| Crystal | Symmetry | Case | Method | Remark | Result |
|---|---|---|---|---|---|
| β-Ga2O3 | C2/m | Bi on the Ga site, on the 4i site with 6 O neighbours at a mean 2.00 Å, in the growth that favours it most, with chemical potentials relative to the elements of -1.72 eV for Bi and -3.57 eV for Ga | r2SCAN with HSE06 band edges | not checked against measurements | defect formation energy ΔHD,q (q = +2, EF = EV) -2.02 eV; defect formation energy ΔHD,q (q = +1, EF = EV) -0.20 eV; defect formation energy ΔHD,q (q = 0, EF = EV) 1.91 eV; formation energy with the Fermi level at midgap 1.89 eV |
| B1-phase Al0.75Sc0.25N with Y occupying 2.08% of cation sites | - | stress-free, one quasi-random Al35Sc12YN48 cell | r²SCAN | the same calculation in r2SCAN+rVV10 missed its lab check | energy above the wurtzite phase 214.7 meV per formula unit |
| wurtzite GaN | P63mc | Zr on Ga's site, charge +1, no free-carrier scattering, 1e20 defects/cm³ | PBEsol (partly with r2SCAN force constants) + T-matrix and Boltzmann transport | the same calculation in r2SCAN missed its lab check on dopants that give free carriers; from a small supercell, whose images affect the defect strongly | mean rate of pure mass-difference scattering of phonons by defects at 1 THz 0.0048 ns⁻¹; mean rate of pure mass-difference scattering of phonons by defects at 1.5 THz 0.026 ns⁻¹; mean rate of pure mass-difference scattering of phonons by defects at 2 THz 0.093 ns⁻¹; mean rate of pure mass-difference scattering of phonons by defects at 3 THz 0.73 ns⁻¹; mean rate of pure mass-difference scattering of phonons by defects at 4 THz 6.0 ns⁻¹; mean rate of pure mass-difference scattering of phonons by defects at 6 THz 7.6 ns⁻¹ |
| MoSi2 | I4/mmm | free-standing 0.59 nm thick (101) film, 6 atomic layers, both faces Si-terminated and cut 0.99 Å above the next Mo layer | RPBE on rescaled r2SCAN geometries | not checked against measurements | energy per atom relative to the bulk crystal at 0 K 0.594 eV per atom; energy relative to bulk, normalised to the nominal surface area (T = 0 K) 2.07 J/m^2 |
| monoclinic As2Se3 | P21/c | Mo interstitial | G₀W₀@r2SCAN + r2SCAN+rVV10 relaxation energies | a lower state may be missing; less sure for a partly filled d or f shell; not converged with the cell's size; not checked against measurements | (1+/0) charge transition level above the VBM 0.98 eV; (0/1−) charge transition level above the VBM 1.42 eV |
| the reactant complex of the gas-phase abstraction Mo(PhEt)2 + H → Mo(cyclo[C(CH2CH2)CHCHCHCHCH])(PhEt) + H2 | - | doublet; PhEt: ethylbenzene | PBE0-D3(BJ)//ωB97X-D3(BJ) | not checked against measurements | H(298 K) − ΣH(free reactants, 298 K) -1.7 kJ/mol |
| isolated neutral Kr–Rb diatomic system | - | lowest electronic state found, head-on collision, by centre-of-mass energy | scalar-relativistic LDA | not checked against measurements | distance of closest approach r0 at E = 1 eV 2.542 Å; distance of closest approach r0 at E = 3 eV 2.247 Å; distance of closest approach r0 at E = 10 eV 1.893 Å; distance of closest approach r0 at E = 30 eV 1.550 Å; distance of closest approach r0 at E = 100 eV 1.175 Å; distance of closest approach r0 at E = 300 eV 0.881 Å |
| Rh(C2H4)2Cp adsorbed on Rh(111) | - | - | rev-vdW-DF2 | this method missed its lab check on binding energies | harmonic free energy of adsorption at 10 Pa and 200 °C -0.10 eV; harmonic free energy of adsorption at 10 Pa and 300 °C 0.17 eV; harmonic free energy of adsorption at 10 Pa and 400 °C 0.44 eV |
| (100) face of β-ZrF4 | - | reaction Zr(hfac)* + F* + Hhfac(g) → Zr(hfac)2* + HF(g) at a top Zr atom (originally bonded to 6 F), 1.54 nm² cell | RPBE//r2SCAN+rVV10 | not checked against measurements; crowded by its periodic images | reaction energy of the ligand's uptake 1.53 eV |
| clean m-HfO2(-111) | - | Zr atom (bonded to 4 Cl, and to 2 O of the surface) of intact adsorbed ZrCl4, coverage 0.76 per nm² | r2SCAN+rVV10 | partly dissociated, with a bond stretched by over 18% | shortest Zr–Cl bond 2.35 Å; Zr-Cl bond length (max) 2.83 Å; minimum Zr–O bond distance to the substrate 1.99 Å; longest Zr–O bond length to the surface 2.11 Å; height relative to the topmost heavy atom of the surface before adsorption 1.3 Å |
| ZrO2 (polar orthorhombic Pca2₁) doped with Al on 6.25% of the cation sublattice and charge-balanced by vacancies on 1.56% of O sites | - | (001) film at +2% biaxial strain, one quasi-random Zr30Al2O63 cell, single domain, axis 1 the long one and 3 along the polarization as counted from fluorite | r2SCAN+rVV10 | not checked against measurements; the polar phase is strongly distorted | stiffness matrix element C11 224 GPa; stiffness matrix element C22 350 GPa; stiffness matrix element C33 357 GPa; stiffness matrix element C23 120 GPa; stiffness matrix element C13 77 GPa; stiffness matrix element C12 69 GPa |
| a-InGaZnO4 cooled at a rate of 3 × 10¹² K/s | - | O atom (bonded to 1 In, 1 Ga and 2 Zn; 3.65 Å from the defect) at interstitial H (charge +1; as a hydroxyl; nearest metals Ga at 2.5 Å, Ga at 2.6 Å, In at 2.6 Å, In at 2.7 Å and In at 2.7 Å) | HSE06 on r2SCAN geometries | such values missed their lab check; a learned potential made the glass | C_Q (e²qQ/h) of ¹⁷O -2.59 MHz |
| BHCl(ads) → BCl(ads) + H(ads) on the Ru(0001) surface | - | - | r2SCAN+rVV10//rev-vdW-DF2 | the same calculation in rev-vdW-DF2 missed its lab check | transition-state energy relative to the adsorbed reactant 0.08 eV |
| zinc-blende SiGe | F-43m | Sn on Ge's site next to interstitial H, an ordered alloy, charge -1, C3v symmetry | RPBE at r2SCAN's lattice | the cell may be too small | H–Si bond length at the defect (64-site supercell, single k-point) 1.607 Å |
| SiH2F2 on Si-terminated C54-TiSi2(111) | - | - | optB88-vdW//rev-vdW-DF2 | the same calculation in rev-vdW-DF2 missed its lab check on binding energies; some starts fell apart, so it may be short-lived | harmonic free energy of adsorption at 10 Pa and 200 °C 0.81 eV; harmonic free energy of adsorption at 10 Pa and 300 °C 1.05 eV; harmonic free energy of adsorption at 10 Pa and 400 °C 1.29 eV |
| HF adsorbed on fluorinated monoclinic ZrO2(001) with 7.5 bridging F per nm² | - | coverage 0.93 per nm², reacted: split into F (on Zr) and H (on O), 1 F-H bond opened | r2SCAN+rVV10 | - | shortest bond length between an F atom of the adsorbate and an Zr atom of the surface 1.93 Å; shortest bond length between an H atom of the adsorbate and an O atom of the surface 0.97 Å |
| single Ag atom adsorbed on a suspended 2H-MoS2 monolayer | - | - | HSE | not checked against measurements | E^f[D^0] with fcc Ag as the Ag reservoir 2.02 eV |
| the gas-phase dissociative ionization e⁻ + AlMe(SMe) → Al(SMe)⁺ + CH3 + 2 e⁻ | - | - | PBE0-D3(BJ)//ωB97X-D3(BJ) | not checked against measurements | reaction threshold energy from thermochemistry at 0 K 9.94 eV |
| trigonal Te | - | W interstitial, with the pure elements as reservoirs | r2SCAN+rVV10 with HSE06 band edges | an unsure finite-size correction; a lower state may be missing; not checked against measurements | formation energy with the Fermi level at midgap 2.81 eV; stable charge state q at midgap EF 1 e |
| gas-phase fragmentation of the MoO2Cl(OH)⁻ anion to MoO2Cl⁻ and neutral OH | - | - | ωB97M-V//ωB97X-D3(BJ) | not checked against measurements; a ground state's spin is unsure | energy of dissociation at 0 K 4.16 eV |
| isolated neutral Ga–W diatomic system | - | lowest electronic state found, relative to the separate atoms | scalar-relativistic LDA | not checked against measurements; lacks spin-orbit coupling, which matters here | two-body interaction energy at 1.6 Å separation 9.513 eV; two-body interaction energy at 1.8 Å separation 2.613 eV; two-body interaction energy at 2 Å separation -0.659 eV; two-body interaction energy at 2.2 Å separation -2.104 eV; two-body interaction energy at 2.4 Å separation -2.784 eV |
| C | P63/mmc | graphitic structure, in tension along [10-10], other stresses relaxed | r2SCAN+rVV10 | - | Young's modulus E in the linear elastic regime 1077 GPa |
| amorphous In-Ga-Zn oxide (In:Ga:Zn = 1:1:4) | - | O atom (of a hydroxyl; neighbours Ga at 1.99 Å (which has 5 O), Zn at 2.01 Å (4 O), Zn at 2.18 Å (5 O); H at 0.979 Å; 0.98 Å from the defect) at interstitial H (charge +1; as a hydroxyl; nearest metals Zn at 2.4 Å, Ga at 2.5 Å, Zn at 2.7 Å, Zn at 2.7 Å and Zn at 2.7 Å) | r²SCAN | not checked against measurements; a learned potential made the glass; includes a lasting rearrangement of the glass; without the cell's charged background, about 0.2 eV higher per unit of positive charge; with the core hole its sign may differ | initial-state O 1s binding energy relative to the average for oxygen in the defect-free film 0.74 eV; initial-state O 1s core-level shift (CLS) from the same atom's binding energy in the pristine structure 0.70 eV |
| gas-phase dissociation Te(tBu)F → Te(tBu) + F | - | - | CCSD(T)//ωB97X-D3(BJ) | not checked against measurements | bond strength (BDE, 0 K) 3.65 eV |